Computed values

When Gd$_{2}$PI$_{2}$ (P$\bar{3}$m1) is calculated with r2SCAN+rVV10, the elastic shear modulus is 18 GPa and the Young's modulus (Y) is 44 GPa.
When Ni$_{5}$GeP (P4/mmm) is calculated with PBEsol, the elastic shear modulus is 80 GPa and the Young's modulus (Y) is 214 GPa.
When the Ba-Zn compound Ba$_{5}$Zn$_{6}$ (Cmmm) is calculated with r2SCAN, the elastic shear modulus is 5 GPa and the Young's modulus (Y) is 15 GPa.
When the Mg-Ta-Ru compound MgTa$_{2}$Ru$_{3}$ (P$\bar{3}$m1) is calculated with r2SCAN, the elastic shear modulus is 128 GPa and the Young's modulus (Y) is 325 GPa.
When Ba3Au3Zn (Cmcm) is calculated with r2SCAN+rVV10, the elastic shear modulus is 13 GPa and the Young's modulus (Y) is 36 GPa.
We ran r2SCAN on strontium manganese ruthenium oxide (Sr$_{10}$MnRu$_{4}$O$_{20}$) (I4/m) and found that its elastic shear modulus is 68 GPa and its Young's modulus (Y) is 175 GPa.
We ran r2SCAN on DyP2Pd2 (I4/mmm) and found that its elastic shear modulus is 58 GPa and its Young's modulus (Y) is 153 GPa.
When hafnium aluminum carbide (Hf$_{2}$Al$_{3}$C$_{4}$) (P6$_{3}$/mmc) is calculated with LDA, the elastic shear modulus is 169 GPa and the Young's modulus (Y) is 401 GPa.
We ran r2SCAN+rVV10 on Y$_{2}$(CN$_{2}$)$_{3}$ (R$\bar{3}$c) and found that its elastic shear modulus is 21 GPa and its Young's modulus (Y) is 58 GPa.
When Ni8Co3Ge(PO4)8 (P1) is calculated with r2SCAN+U, the elastic shear modulus is 48 GPa and the Young's modulus (Y) is 124 GPa.
We ran r2SCAN on HoRh3As2 (C2/m) and found that its elastic shear modulus is 67 GPa and its Young's modulus (Y) is 179 GPa.
We ran r2SCAN+rVV10 on the W-Ru compound WRu$_{3}$ (P$\bar{6}$m2) and found that its elastic shear modulus is 150 GPa and its Young's modulus (Y) is 392 GPa.
When chromium tin sulfide (CrSnS$_{3}$) (R$\bar{3}$) is calculated with r2SCAN+rVV10, the elastic shear modulus is 18 GPa and the Young's modulus (Y) is 45 GPa.
When the Sr-Pt-Zn compound Sr$_{2}$PtZn$_{3}$ (Fmmm) is calculated with r2SCAN, the elastic shear modulus is 18 GPa and the Young's modulus (Y) is 48 GPa.
When α-NaVO$_{3}$ (C2/c) is calculated with r2SCAN+rVV10, the elastic shear modulus is 21 GPa and the Young's modulus (Y) is 53 GPa.
We ran r2SCAN on potassium cadmium germanide (KCd$_{2}$Ge$_{2}$) (I4/mmm) and found that its elastic shear modulus is 27 GPa and its Young's modulus (Y) is 68 GPa.
When beta-InSe is calculated with LDA, the elastic shear modulus is 15 GPa and the Young's modulus (Y) is 39 GPa.
When nickel zinc antimonide (Ni$_{6}$ZnSb) (P$\bar{6}$m2) is calculated with r2SCAN, the elastic shear modulus is 76 GPa and the Young's modulus (Y) is 200 GPa.
When YCuTeS (P2$_{1}$/c) is calculated with r2SCAN+rVV10, the elastic shear modulus is 33 GPa and the Young's modulus (Y) is 86 GPa.
We ran r2SCAN on the Zr-Co-Ga compound ZrCoGa (P$\bar{6}$2m) and found that its elastic shear modulus is 73 GPa and its Young's modulus (Y) is 187 GPa.
When gadolinium tungsten oxide (Gd$_{2}$WO$_{6}$) (P2$_{1}$2$_{1}$2$_{1}$) is calculated with r2SCAN+rVV10, the elastic shear modulus is 62 GPa and the Young's modulus (Y) is 163 GPa.
When ErO6Sm3 (R-3) is calculated with r2SCAN, the elastic shear modulus is 59 GPa and the Young's modulus (Y) is 155 GPa.
We ran PBEsol on molybdenum germanide (Mo$_{5}$Ge$_{3}$) (I4/mcm) and found that its elastic shear modulus is 108 GPa and its Young's modulus (Y) is 281 GPa.
We ran r2SCAN+rVV10 on the Sc-Hg-In compound Sc$_{2}$Hg$_{3}$In$_{3}$ (Pmmm) and found that its elastic shear modulus is 35 GPa and its Young's modulus (Y) is 91 GPa.
When the Ta-W-Bi compound Ta$_{24}$W$_{7}$Bi (Fmmm) is calculated with r2SCAN, the elastic shear modulus is 67 GPa and the Young's modulus (Y) is 183 GPa.
We ran r2SCAN on CeRuPN (P4/nmm) and found that its elastic shear modulus is 52 GPa and its Young's modulus (Y) is 134 GPa.
We ran r2SCAN on indium tin bromide (InSn$_{2}$Br$_{5}$) (I4/mcm) and found that its elastic shear modulus is 7 GPa and its Young's modulus (Y) is 19 GPa.
We ran r2SCAN on Ni3O2(BO3) (Pbam) and found that its elastic shear modulus is 76 GPa and its Young's modulus (Y) is 204 GPa.
We ran r2SCAN on CoMnO3 (R-3) and found that its elastic shear modulus is 88 GPa and its Young's modulus (Y) is 231 GPa.
We ran r2SCAN+U+rVV10 on manganese titanium selenide (MnTiSe$_{4}$) (P2/m) and found that its elastic shear modulus is 17 GPa and its Young's modulus (Y) is 44 GPa.
When titanium nitride (Ti$_{5}$N$_{2}$) (C2/c) is calculated with LDA, the elastic shear modulus is 99 GPa and the Young's modulus (Y) is 253 GPa.
When Br2HNd (P63/mmc) is calculated with r2SCAN+rVV10, the elastic shear modulus is 17 GPa and the Young's modulus (Y) is 43 GPa.